Computed values

- cubic Dy2O3, W_{i}: r²SCAN with HSE06 band edges (remark: a lower state may be missing; spin-orbit coupling matters here, and is left out; less sure for a partly filled d or f shell; a charge may not be stable; the host's gap may be too narrow) (+/2+) thermodynamic transition level above the valence band edge 3.36 eV, (+/2+) thermodynamic transition level below the conduction band edge 2.09 eV
- alpha-Ga2O3, Cr_{i}: DD-RSH-CAM (remark: a lower state may be missing; less sure for a partly filled d or f shell; an unsure finite-size correction; the carriers may be the host's own; a charge may not be stable; the host's gap may be too wide; this method missed its lab check) (4+/6+) thermodynamic transition level above the valence band edge 0.55 eV, (4+/6+) thermodynamic transition level below the conduction band edge 5.35 eV
- zincblende SiGe in #216, Rh_{Si}, alloy with ordered site occupancies, energetically preferred defect structure taken separately for each charge: DD-r²SCAN (remark: the same atoms are lower as another defect; the spin is unsure; not checked against measurements) (−/0) thermodynamic transition level above the valence band edge 0.81 eV, pressure coefficient of the energy separation from the VBM up to the (0/-1) level -6 meV/GPa, rate of change with pressure of EC − ET for the (0/-1) level -11 meV/GPa
- V atom occupying the Pt lattice site in an unsupported 1T-PtSe2 monolayer: r²SCAN+rVV10 (remark: such values missed their lab check) (0/+) thermodynamic transition level above the valence band edge -0.06 eV, (0/+) thermodynamic transition level below the conduction band edge 1.64 eV, CTL (+1/0) w.r.t. vacuum -6.01 eV, (−/0) thermodynamic transition level above the valence band edge 1.14 eV, (−/0) thermodynamic transition level below the conduction band edge 0.43 eV, CTL (0/-1) w.r.t. vacuum -4.81 eV